Computed values

Calculations on Ba2TeSe5 (Cm) with r2SCAN and r2SCAN+rVV10 yield a highest infrared-active longitudinal optical mode frequency of 226 1/cm. With r2SCAN, we obtain for SnGa$_4$O$_7$ (Pmn2$_1$) a highest infrared-active longitudinal optical mode frequency of 839 1/cm. With r2SCAN+U and HSE06, we obtain for NiCrO(PO4) (C2/c) a highest infrared-active longitudinal optical mode frequency of 1167 1/cm. Calculations on PbAs$_2$O$_4$ (P2$_1$/c) with r2SCAN yield a highest infrared-active longitudinal optical mode frequency of 782 1/cm.